## V9Nb4 (R-3m)
PET-OMat-S (machine-learned potential) results
G_Hill: 40.24 GPa
Hill-averaged Young's modulus: 111.7 GPa
elastic stiffness constant C11: 212.6 GPa
elastic stiffness constant C12: 140.2 GPa
elastic stiffness constant C13: 139.2 GPa
elastic stiffness constant C33: 226.4 GPa

## MgNbOsAl (F-43m)
N12 results
G_Hill: 77.31 GPa
Hill-averaged Young's modulus: 202.2 GPa
elastic stiffness constant C11: 233.9 GPa
elastic stiffness constant C12: 146.4 GPa
elastic stiffness constant C44: 113.1 GPa

## CoNi4Cu3 (Cmmm)
PET-OMat-S (machine-learned potential) results
G_Hill: 73.23 GPa
Hill-averaged Young's modulus: 193.4 GPa
isotropic Poisson ratio (VRH): 0.321
polycrystalline longitudinal sound velocity: 5.539 km/s
polycrystalline transverse sound velocity: 2.847 km/s
elastic-constant Debye temperature T_D: 425.2 K

## In6NP4As (P3m1)
GFN1-xTB (tight binding) results
G_Hill: 20.70 GPa
Hill-averaged Young's modulus: 56.00 GPa
elastic stiffness constant C11: 94.63 GPa
elastic stiffness constant C12: 47.70 GPa
elastic stiffness constant C13: 43.04 GPa
elastic stiffness constant C33: 115.2 GPa

## AgAuTl2Te8 (P-1)
PET-MAD-S 1.6 (machine-learned potential) results
G_Hill: 8.31 GPa
Hill-averaged Young's modulus: 21.97 GPa
isotropic Poisson ratio (VRH): 0.323
polycrystalline longitudinal sound velocity: 2.046 km/s
polycrystalline transverse sound velocity: 1.047 km/s
elastic-constant Debye temperature T_D: 110.4 K

## Ga2Al2PSb3 (P1), P1 site ordering, fraction of unlike pairs = 42%
PET-OMAD-S+D3(BJ) (machine-learned potential) results
G_Hill: 29.43 GPa
Hill-averaged Young's modulus: 75.92 GPa
maximum zone-centre vibrational frequency of the computational cell: 409.9 1/cm
energy relative to the C2 ordering: 9.251 meV per atom
isotropic Poisson ratio (VRH): 0.290
Vickers hardness H_V from an empirical formula: 4.443 GPa

## In4NP3 (P3m1)
DFT (r2SCAN) results
G_Hill: 33.29 GPa
Hill-averaged Young's modulus: 87.10 GPa
elastic stiffness constant C11: 119.2 GPa
elastic stiffness constant C12: 55.46 GPa
elastic stiffness constant C13: 45.85 GPa
elastic stiffness constant C33: 150.4 GPa

## La2GaAl2Sb (P-6m2)
PET-MAD-S 1.6 (machine-learned potential) results
G_Hill: 32.33 GPa
Hill-averaged Young's modulus: 83.56 GPa
elastic stiffness constant C11: 112.6 GPa
elastic stiffness constant C12: 55.73 GPa
elastic stiffness constant C13: 45.50 GPa
elastic stiffness constant C33: 91.03 GPa

## MgWMn2B4 (Pmmm)
SevenNet-l3i5 (machine-learned potential) results
G_Hill: 90.98 GPa
Hill-averaged Young's modulus: 234.4 GPa
isotropic Poisson ratio (VRH): 0.288
polycrystalline longitudinal sound velocity: 6.294 km/s
polycrystalline transverse sound velocity: 3.433 km/s
elastic-constant Debye temperature T_D: 534.3 K

## NbZn2In (P4/mmm), at the lattice parameters of NbZn2Al
PET-MAD-S 1.6 (machine-learned potential) results
G_Hill: 87.63 GPa
Hill-averaged Young's modulus: 225.4 GPa
elastic stiffness constant C11: 263.9 GPa
elastic stiffness constant C12: 175.0 GPa
elastic stiffness constant C13: 123.0 GPa
elastic stiffness constant C33: 229.9 GPa

## YRh2AlGe (P4/nmm)
SevenNet-0 (machine-learned potential) results
G_Hill: 17.49 GPa
Hill-averaged Young's modulus: 50.23 GPa
elastic stiffness constant C11: 142.8 GPa
elastic stiffness constant C12: 127.2 GPa
elastic stiffness constant C13: 119.0 GPa
elastic stiffness constant C33: 159.7 GPa

## V4PbC2As (P-6m2), at the lattice parameters of V4GaC2As
PET-OMat-S (machine-learned potential) results
G_Hill: 116.0 GPa
Hill-averaged Young's modulus: 299.0 GPa
elastic stiffness constant C11: 383.1 GPa
elastic stiffness constant C12: 160.6 GPa
elastic stiffness constant C13: 165.7 GPa
elastic stiffness constant C33: 373.8 GPa

## SrCo3O4 (Cmmm)
MACE-MPA-0 (machine-learned potential) results
G_Hill: 35.21 GPa
Hill-averaged Young's modulus: 89.52 GPa
isotropic Poisson ratio (VRH): 0.271
polycrystalline longitudinal sound velocity: 4.900 km/s
polycrystalline transverse sound velocity: 2.745 km/s
elastic-constant Debye temperature T_D: 372.3 K

## Fr8Pd4SbP3 (Imm2)
PET-MAD-S 1.6 (machine-learned potential) results
G_Hill: 6.97 GPa
Hill-averaged Young's modulus: 18.94 GPa
isotropic Poisson ratio (VRH): 0.358
polycrystalline longitudinal sound velocity: 2.147 km/s
polycrystalline transverse sound velocity: 1.009 km/s
elastic-constant Debye temperature T_D: 101.7 K

## Hf4Ni3Co (Pmmm)
PET-OMat-S (machine-learned potential) results
G_Hill: 36.56 GPa
Hill-averaged Young's modulus: 101.3 GPa
isotropic Poisson ratio (VRH): 0.385
polycrystalline longitudinal sound velocity: 3.973 km/s
polycrystalline transverse sound velocity: 1.718 km/s
elastic-constant Debye temperature T_D: 229.8 K

## Sc5Ag4Cd (P4/mmm)
MACE-MPA-0 (machine-learned potential) results
G_Hill: 33.61 GPa
Hill-averaged Young's modulus: 86.90 GPa
elastic stiffness constant C11: 96.27 GPa
elastic stiffness constant C12: 55.52 GPa
elastic stiffness constant C13: 57.49 GPa
elastic stiffness constant C33: 95.91 GPa

## CdZn6Se7 (R3m)
PET-OMat-S (machine-learned potential) results
G_Hill: 24.74 GPa
Hill-averaged Young's modulus: 64.31 GPa
elastic stiffness constant C11: 91.22 GPa
elastic stiffness constant C12: 36.30 GPa
elastic stiffness constant C13: 31.23 GPa
elastic stiffness constant C33: 101.9 GPa

## CsMgIrCl6 (P312)
DFT-PBEsol results
G_Hill: 8.60 GPa
Hill-averaged Young's modulus: 22.54 GPa
elastic stiffness constant C11: 37.89 GPa
elastic stiffness constant C12: 14.91 GPa
elastic stiffness constant C13: 12.43 GPa

## Cd4MnSe4Te (I-4)
PET-OMat-S (machine-learned potential) results
G_Hill: 13.90 GPa
Hill-averaged Young's modulus: 37.59 GPa
elastic stiffness constant C11: 57.74 GPa
elastic stiffness constant C12: 32.57 GPa
elastic stiffness constant C13: 37.12 GPa
elastic stiffness constant C33: 53.18 GPa

## HfTi2W2N5 (R3m)
SevenNet-l3i5 (machine-learned potential) results
remark: doubtful: it relaxed to a cell whose proportions differ from the given one's by over 8%
G_Hill: 26.63 GPa
Hill-averaged Young's modulus: 77.32 GPa
elastic stiffness constant C11: 285.3 GPa
elastic stiffness constant C12: 241.2 GPa
elastic stiffness constant C13: 252.1 GPa
elastic stiffness constant C33: 391.9 GPa

## WAlF6 (Fm-3m)
MACE-MPA-0 (machine-learned potential) results
G_Hill: 43.38 GPa
Hill-averaged Young's modulus: 114.1 GPa
elastic stiffness constant C11: 255.2 GPa
elastic stiffness constant C12: 26.50 GPa
elastic stiffness constant C44: 19.57 GPa
isotropic Poisson ratio (VRH): 0.315

## GdAgS2 (R-3m)
MACE-MPA-0 (machine-learned potential) results
G_Hill: 16.38 GPa
Hill-averaged Young's modulus: 45.10 GPa
elastic stiffness constant C11: 108.6 GPa
elastic stiffness constant C12: 48.92 GPa
elastic stiffness constant C13: 43.50 GPa
elastic stiffness constant C33: 71.97 GPa

## Lu4NO3 (Pm-3m), at the lattice parameters of Sc4NO3
SevenNet-l3i5 (machine-learned potential) results
G_Hill: 105.0 GPa
Hill-averaged Young's modulus: 287.2 GPa
elastic stiffness constant C11: 631.1 GPa
elastic stiffness constant C12: 227.9 GPa
elastic stiffness constant C44: 65.67 GPa
isotropic Poisson ratio (VRH): 0.368

## Ba2CdO3 (I4/mmm), at the lattice parameters of Sr2CdO3
SevenNet-l3i5 (machine-learned potential) results
G_Hill: 39.55 GPa
Hill-averaged Young's modulus: 108.0 GPa
elastic stiffness constant C11: 182.1 GPa
elastic stiffness constant C12: 141.3 GPa
elastic stiffness constant C13: 73.48 GPa
elastic stiffness constant C33: 256.7 GPa